PBEsol predicts that Mo(Hf) Σ3 (112)/[1-10] symmetric tilt grain boundary, bcc Mo host with Hf at the boundary (one impurity atom per 0.73 nm²) (remark: the same calculation in r2SCAN missed its lab check) has a segregation energy from a substitutional site in bulk Mo (negative if bound) (most stable site) of -0.01 eV.
r2SCAN gives Zn at the coincidence boundary between Mo (001) and TiN (001) (solute substitution for Mo at a distance of 1.8 Å from the interface plane, one solute per 0.79 nm², 8:9 surface-cell coincidence, 45° rotation, strain on TiN -0.7% and -0.7%) (remark: not checked against measurements; an idealized interface, with no sites tried inside the TiN) a segregation energy from a substitutional site in bulk Mo (negative if bound) of -1.81 eV.
r2SCAN predicts that Ta at the coincidence interface of Mo(110) with Ta-terminated WC-type TaN(0001) (substitution at the most open Mo site, coverage one solute per 1.05 nm², 15 and 14 surface cells matched, relative rotation 0.4°, TaN strained 1.4% and -0.7%) (remark: not checked against measurements; an idealized interface, with no sites tried inside the TaN) has a segregation energy from a substitutional site in bulk Mo (negative if bound) of 0.13 eV.
RPBE gives Ru segregant at the coincidence interface between Mo(110) and β-Si3N4(0001) (1.05 nm² of interface per solute atom, surface cell ratio 15:2, relative rotation 19.5°, residual Si3N4 strain 3.6% / 1.5%) (remark: not checked against measurements; an idealized interface, with no sites tried inside the Si3N4) a segregation energy from a substitutional site in bulk Mo (negative if bound) (most stable site) of -1.27 eV.
r2SCAN gives S at the Mo/α-Al2O3 coincidence phase boundary, (110) plane of Mo against the Al-terminated (0001) plane of α-Al2O3 (0.77 nm² of interface per solute atom, surface cell ratio 11:4, relative rotation 7.1°, residual Al2O3 strain 2.4% / -3.9%) (remark: not checked against measurements; an idealized interface, with no sites tried inside the Al2O3; the cell's two interfaces act on each other across the thin layer) a segregation energy from a substitutional site in bulk Mo (negative if bound) (most stable site) of -2.85 eV.